Q: What does PBEsol give for Au7Pb (Fm-3m) (remark: doubtful)?
A: The θ_D from the mean sound velocity is 111.1 K.